Simulation summary

Compound, Space group, Theory, Mean distance from Ge to its 7 nearest neighbours [Å], Mean distance from Si to its 7 nearest neighbours [Å]
CaIn2SiGe, C2/m, GGA-PBEsol, 2.880, 2.869